Simulation summary

wurtzite ZnO (P63mc), As on O's site, charge 0, spin 1/2, about Cs symmetry, nucleus: Zn with 3 O at 1.95 to 1.97 Å and 1 As at 2.33 Å, 2.33 Å from the atom with the most spin, mean of 2 alike / r²SCAN on HSE06 geometries / ⁶⁷Zn quadrupolar coupling constant CQ 13.6 MHz / atomic spin population (Voronoi partitioning) 0.049 electrons
InGaZnO4 (P2/m), Zn on Ga's site next to interstitial H, Ga and Zn ordered in rows, charge +1, spin 1/2, about C1 symmetry, nucleus: Zn with 4 O at 1.93 to 1.99 Å, 2.48 Å from the atom with the most spin / r²SCAN on HSE06 geometries / ⁶⁷Zn quadrupolar coupling constant CQ -6.76 MHz / atomic spin population (Voronoi partitioning) 0.030 electrons